DFT results

* Sr<sub>7</sub>GeN<sub>6</sub> in Pbcn, strontium vacancy (V<sub>Sr</sub>), 8d: 0.04, 0.24, 0.52: r2SCAN with HSE06 band edges zero phonon line (electron capture at charge -1) 1.15 eV, relaxation energy (electron capture at charge -1) 0.37 eV, mean phonon energy (electron capture at charge -1) 45 meV, lower bound on the Huang Rhys factor (electron capture at charge -1) 8.3, classical barrier to nonradiative capture (electron capture at charge -1) 0.40 eV, emission peak if radiative (electron capture at charge -1) 0.77 eV
* Sm<sub>3</sub>Ir<sub>2</sub>Si<sub>2</sub> in Cmcm, (001) surface, outermost layer Sm, subsurface Si: DFT-r2SCAN work function 2.5 eV
* C<sub>10</sub>H<sub>14</sub>Cu<sub>2</sub>I<sub>2</sub>N<sub>4</sub>Se<sub>2</sub> in P2<sub>1</sub>/c, iodine vacancy (V<sub>I</sub>): DFT-HSE06 transition level above valence band (+1/0) 2.15 eV, transition level below conduction band (+1/0) 1.40 eV, transition level above valence band (0/-1) 2.68 eV, transition level below conduction band (0/-1) 0.87 eV
* MgZnSe<sub>2</sub> in Pmc2<sub>1</sub>, (100) surface, outermost layer MgSe, subsurface ZnSe, from the bulk band edges: r2SCAN+rVV10 ionization potential 6.0 eV
* TaRhGe in Pnma, dilute As dopant: DFT-r2SCAN (remark: it replaces Ge) heat of solution at saturation 0.16 eV, change of volume -0.1 Å³ per solute atom
* Ga3AlSb4 in P-43m, neutral Al vacancy, Al-rich: r2SCAN+rVV10 formation energy 2.4 eV
* ZnFeSn<sub>2</sub>O<sub>6</sub> in P1, paired Fe-on-Zn and Zn-on-Fe antisites, charge: 0: r2SCAN+U energy to exchange two nearby atoms 0.00 eV
* YRhGe<sub>2</sub> in Immm, (001) surface, outermost layer a half layer of Y, subsurface 2 Ge: DFT-r2SCAN work function 2.8 eV
* cubic strontium titanium trioxide, hafnium substituting for strontium (Hf<sub>Sr</sub>): DD-RSH-CAM (remark: further charges may be stable; The perfect crystal gains by a distortion that a defect or a carrier set off in another calculation, so it is probably unstable at 0 K, and these numbers are for the undistorted form) emission width at 300 K (hole capture at charge +1) 0.75 eV
* Li<sub>2</sub>ZnSnSe<sub>4</sub> in Pc, antimony substituting for tin (Sb<sub>Sn</sub>): DFT-HSE06 transition level above valence band (+1/0) 1.49 eV, transition level below conduction band (+1/0) 1.08 eV, transition level above valence band (0/-1) 1.98 eV, transition level below conduction band (0/-1) 0.59 eV
* LaV<sub>2</sub>O<sub>6</sub>(IO<sub>3</sub>) in Pbcm, molybdenum substituting for vanadium (Mo<sub>V</sub>), Wyckoff 4d, x = 0.18, y = 0.77, z = 0.25: DD-RSH-CAM transition level above valence band (+1/0) 3.13 eV, transition level below conduction band (+1/0) 2.18 eV
* PtVTe<sub>5</sub> in Cmcm: r2SCAN+rVV10 exfoliation energy 23.2 meV/Å², exfoliation energy 95 meV/atom, layer states at Fermi level 0.36 per eV per atom, layer work function 4.97 eV, layer net moment 0.37 μB per formula unit
* Li<sub>3</sub>TlTiS<sub>4</sub> in P-43m, native sulfur interstitial (S<sub>i</sub>), defect formation energy minimized over growth conditions: r2SCAN+rVV10 with HSE06 band edges formation energy with Fermi level at valence band top (charge +2) -0.81 eV, formation energy with Fermi level at valence band top (charge +1) -0.26 eV, formation energy with Fermi level at valence band top (charge 0) 0.34 eV, formation energy with Fermi level at valence band top (charge -1) 3.63 eV, formation energy with Fermi level at valence band top (charge -2) 6.03 eV
* AgAsSe<sub>2</sub> in R-3m, (11-20) surface, outermost layer AgAsSe<sub>2</sub>, subsurface AgAsSe<sub>2</sub>, from the bulk band edges: DFT-r2SCAN ionization potential 4.7 eV
* mercury(II) iodide nitrate in Pnma, (001) surface, outermost layer I, subsurface 2 O, from the bulk band edges: DFT-HSE06 ionization potential 7.3 eV
* post-titanite CaGe<sub>2</sub>O<sub>5</sub>, calcium antisite on the germanium site (Ca<sub>Ge</sub>), 4h site at (0.11, 0.65, 0.5): DFT-HSE06 (remark: further charges may be stable) transition level above valence band (0/-1) 1.55 eV, transition level below conduction band (0/-1) 3.32 eV, transition level above valence band (-1/-2) 1.97 eV, transition level below conduction band (-1/-2) 2.91 eV